Computed values

According to r2SCAN + Boltzmann transport with a constant relaxation time, Au₂Ga in Cmc2₁ (r2SCAN structure, axes a < c < b) (remark: this method missed its lab check on Hall coefficients for a constant mean free path) has an ordinary weak-field Hall coefficient at 295 K (negative if electron-like) (field along a) of -3.39 ×10⁻¹⁰ m³/C, an ordinary weak-field Hall coefficient at 295 K (negative if electron-like) (field along b) of 2.00 ×10⁻¹⁰ m³/C, an ordinary weak-field Hall coefficient at 295 K (negative if electron-like) (field along c) of 4.13 ×10⁻¹⁰ m³/C and an ordinary weak-field Hall coefficient at 295 K (negative if electron-like) (averaged over directions) of 0.916 ×10⁻¹⁰ m³/C.

According to HSE06 + Boltzmann transport with a constant mean free path, Al₈CaCu₄ in I4/mmm (r2SCAN structure) (remark: the same calculation in r2SCAN missed its lab check) has an ordinary weak-field Hall coefficient at 295 K (negative if electron-like) (field along a) of 5.13 ×10⁻¹⁰ m³/C, an ordinary weak-field Hall coefficient at 295 K (negative if electron-like) (field along c) of -0.769 ×10⁻¹⁰ m³/C and an ordinary weak-field Hall coefficient at 295 K (negative if electron-like) (averaged over directions) of 3.17 ×10⁻¹⁰ m³/C.

According to PBEsol + Boltzmann transport with a constant relaxation time, Zr5CuSb3 in P63/mcm (r2SCAN structure) (remark: the same calculation in r2SCAN missed its lab check on Hall coefficients for a constant mean free path; so anisotropic that a polycrystal's value can lie far from the mean) has an ordinary weak-field Hall coefficient at 295 K (negative if electron-like) (field along a) of 4.30 ×10⁻¹⁰ m³/C, an ordinary weak-field Hall coefficient at 295 K (negative if electron-like) (field along c) of -17.3 ×10⁻¹⁰ m³/C and an ordinary weak-field Hall coefficient at 295 K (negative if electron-like) (averaged over directions) of -2.90 ×10⁻¹⁰ m³/C.

According to r2SCAN with spin–orbit coupling + Boltzmann transport with a constant mean free path, Al₂Si₂Sr in P3̄m1 (r2SCAN structure) (remark: the same calculation in r2SCAN missed its lab check; the mean Hall coefficient's sign depends on the scattering that is assumed; so anisotropic that a polycrystal's value can lie far from the mean) has an ordinary weak-field Hall coefficient at 295 K (negative if electron-like) (field along a) of -36.9 ×10⁻¹⁰ m³/C, an ordinary weak-field Hall coefficient at 295 K (negative if electron-like) (field along c) of -30.2 ×10⁻¹⁰ m³/C and an ordinary weak-field Hall coefficient at 295 K (negative if electron-like) (averaged over directions) of -34.6 ×10⁻¹⁰ m³/C.

At the HSE06 + Boltzmann transport with a constant mean free path level, orthorhombic tungsten diphosphide (r2SCAN structure, axes a < c < b) (remark: the same calculation in r2SCAN missed its lab check; a component's sign depends on the scattering that is assumed; so anisotropic that a polycrystal's value can lie far from the mean) shows an ordinary weak-field Hall coefficient at 295 K (negative if electron-like) (field along a) of -7.51 ×10⁻¹⁰ m³/C, an ordinary weak-field Hall coefficient at 295 K (negative if electron-like) (field along b) of 5.89 ×10⁻¹⁰ m³/C, an ordinary weak-field Hall coefficient at 295 K (negative if electron-like) (field along c) of -27.2 ×10⁻¹⁰ m³/C and an ordinary weak-field Hall coefficient at 295 K (negative if electron-like) (averaged over directions) of -9.62 ×10⁻¹⁰ m³/C.

According to PBEsol + Boltzmann transport with a constant relaxation time, GeRhSc in Pnma (r2SCAN structure, axes b < a < c) (remark: the same calculation in r2SCAN missed its lab check on Hall coefficients for a constant mean free path; the mean Hall coefficient's sign depends on the scattering that is assumed) has an ordinary weak-field Hall coefficient at 295 K (negative if electron-like) (field along a) of 3.55 ×10⁻¹⁰ m³/C, an ordinary weak-field Hall coefficient at 295 K (negative if electron-like) (field along b) of 2.18 ×10⁻¹⁰ m³/C, an ordinary weak-field Hall coefficient at 295 K (negative if electron-like) (field along c) of -3.78 ×10⁻¹⁰ m³/C and an ordinary weak-field Hall coefficient at 295 K (negative if electron-like) (averaged over directions) of 0.650 ×10⁻¹⁰ m³/C.

At the r2SCAN with spin–orbit coupling + Boltzmann transport with a constant relaxation time level, Pt₂Te₃ in R3̄m (r2SCAN structure) (remark: the same calculation in r2SCAN missed its lab check on Hall coefficients for a constant mean free path; without dispersion, so weakly bound layers or chains may lie too far apart; so anisotropic that a polycrystal's value can lie far from the mean) shows an ordinary weak-field Hall coefficient at 295 K (negative if electron-like) (field along a) of 8.65 ×10⁻¹⁰ m³/C, an ordinary weak-field Hall coefficient at 295 K (negative if electron-like) (field along c) of 9.26 ×10⁻¹⁰ m³/C and an ordinary weak-field Hall coefficient at 295 K (negative if electron-like) (averaged over directions) of 8.85 ×10⁻¹⁰ m³/C.

At the r2SCAN + Boltzmann transport with a constant mean free path level, Au₅K₃Pb in Imma (r2SCAN structure, axes a < c < b) (remark: this method missed its lab check; a component's sign depends on the scattering that is assumed; so anisotropic that a polycrystal's value can lie far from the mean) shows an ordinary weak-field Hall coefficient at 295 K (negative if electron-like) (field along a) of -45.2 ×10⁻¹⁰ m³/C, an ordinary weak-field Hall coefficient at 295 K (negative if electron-like) (field along b) of -6.08 ×10⁻¹⁰ m³/C, an ordinary weak-field Hall coefficient at 295 K (negative if electron-like) (field along c) of -31.5 ×10⁻¹⁰ m³/C and an ordinary weak-field Hall coefficient at 295 K (negative if electron-like) (averaged over directions) of -27.6 ×10⁻¹⁰ m³/C.